DFT results

## 8H-zinc sulfide, +4.5% [0001] uniaxial strain, lateral dimensions fixed
DFT-r2SCAN results
static dielectric constant: 9.2
experiment: unstrained ZnS (phase not stated): static permittivity 8.3 (300 K)